First-principles data

crystal, system, functional, remark, "Ga 1s binding energy shift in the initial-state approximation, relative to the Ga mean in the pristine film [eV]", initial-state Ga 1s core-level binding energy shift relative to the same atom in the defect-free structure [eV]
amorphous InGaZnO4 (cooled at 3 K/ps), "Ga atom (bonded to 4 O; to 5 O without the defect; 2.27 Å from the defect) at an O vacancy with one H 3.4 Å away (charge -1; as H on metal; the missing O was bonded to 2 Ga and 2 Zn; the metals nearest to the vacant site are Zn at 1.3 Å, Zn at 1.6 Å, Ga at 2.3 Å, In at 2.8 Å and Ga at 3.2 Å)", DFT (r2SCAN), "not checked against measurements; a learned potential made the glass; it may ionize in a larger cell; metals trap two of the electrons, and in HSE06 such forms are almost never as stable as charge +1; without the cell's charged background, about 0.2 eV higher per unit of positive charge; with the core hole its sign may differ", 0.15, 0.18
amorphous In-Ga oxide (In:Ga = 1:5), "Ga atom (bonded to 4 O; 3.84 Å from the defect) at an O vacancy holding one H (charge -1; as H on metal; the missing O was bonded to 1 In and 2 Ga; nearest metals Ga at 1.3 Å, Ga at 1.8 Å, In at 2.4 Å, Ga at 3.1 Å and Ga at 3.6 Å)", DFT (r2SCAN), "not checked against measurements; a learned potential made the glass; the structure isn't a minimum in HSE06; it may ionize in a larger cell; metals trap two of the electrons, and in HSE06 such forms are almost never as stable as charge +1; without the cell's charged background, about 0.2 eV higher per unit of positive charge; with the core hole its sign may differ", -0.25, -0.13
amorphous Ga-Zn oxide (Ga:Zn = 5:1), "Ga atom (bonded to 4 O; 3.28 Å from the defect) at an O vacancy (charge 0; the missing O was bonded to 3 Ga; nearest metals Ga at 1.6 Å, Ga at 1.7 Å, Ga at 2.3 Å, Ga at 3.2 Å and Ga at 3.3 Å)", DFT (r2SCAN), not checked against measurements; a learned potential made the glass; includes a lasting rearrangement of the glass; with the core hole its sign may differ, -0.23, -0.29
amorphous In-Ga-Zn-O (In:Ga:Zn = 2:1:1), "Ga atom (bonded to 4 O; 2.71 Å from the defect) at interstitial H (charge -1; as H on metal; nearest metals Ga at 1.6 Å, In at 2.6 Å, Ga at 2.7 Å, Zn at 2.7 Å and Ga at 2.8 Å)", DFT (r2SCAN), "not checked against measurements; a learned potential made the glass; usually not the lowest form at this charge; without the cell's charged background, about 0.2 eV higher per unit of positive charge; with the core hole its sign may differ", -0.17, 0.03
a-InGaO (In:Ga = 3:1), "Ga atom (bonded to 4 O; 3.90 Å from the defect) at an O vacancy holding one H (charge +1; as H on metal; the missing O was bonded to 3 In and 1 Ga; nearest metals In at 2.1 Å, Ga at 2.2 Å, In at 2.2 Å, In at 2.5 Å and In at 3.4 Å)", DFT (r2SCAN), "not checked against measurements; a learned potential made the glass; without the cell's charged background, about 0.2 eV higher per unit of positive charge; with the core hole its sign may differ", 0.04, 0.10
amorphous In-Ga-Zn-O (In:Ga:Zn = 3:2:1), "Ga atom (bonded to 5 O; 2.61 Å from the defect) at an O vacancy holding two H (charge +2; as one H on metal and a hydroxyl; the missing O was bonded to 2 In, 1 Ga and 1 Zn; nearest metals Zn at 1.8 Å, Ga at 1.9 Å, In at 2.8 Å, In at 2.8 Å and In at 3.2 Å)", DFT (r2SCAN), "not checked against measurements; a learned potential made the glass; without the cell's charged background, about 0.2 eV higher per unit of positive charge; with the core hole its sign may differ", 0.28, 0.32
amorphous In-Ga-Zn-O (In:Ga:Zn = 1:2:1), "Ga atom (bonded to 4 O; 2.57 Å from the defect) at an O vacancy holding one H (charge +1; as H on metal; the missing O was bonded to 1 In and 2 Ga; nearest metals Ga at 1.6 Å, Ga at 2.8 Å, In at 2.8 Å, In at 2.9 Å and Zn at 3.2 Å)", DFT (r2SCAN), "not checked against measurements; a learned potential made the glass; without the cell's charged background, about 0.2 eV higher per unit of positive charge; with the core hole its sign may differ", 0.29, 0.37
amorphous In-Ga-Zn-O (In:Ga:Zn = 2:1:3), "Ga atom (bonded to 4 O; 3.99 Å from the defect) at an O vacancy holding two H (charge +2; as one H on metal and a hydroxyl; the missing O was bonded to 2 In and 2 Zn; nearest metals In at 2.1 Å, In at 2.2 Å, Zn at 2.6 Å, Zn at 3.1 Å and Zn at 3.2 Å)", DFT (r2SCAN), "not checked against measurements; a learned potential made the glass; without the cell's charged background, about 0.2 eV higher per unit of positive charge; with the core hole its sign may differ", 0.28, -0.02